Computed values

Within r2SCAN, a bromine dopant on a tellurium site in Ca2 Cl2 Te1 (P-3m1) (1 out of 6) is found to have an energy of substitution of 1.0 eV.

The (100) facet of Ag4 Pd5 (I4/mmm) (4.2-Å-thick slab) was studied in r2SCAN, where its mean distance to the closest neighbouring atom equals 2.724 Å, its extent of the slab's atomic coordinates along the surface normal equals 2.853 Å and its shortest interatomic distance d_min equals 2.641 Å.